{"compound": "V₆SnSi", "space_group": "Pm-3, #200", "method": "GGA-PBEsol", "formation energy per atom [eV atom⁻¹]": -0.29}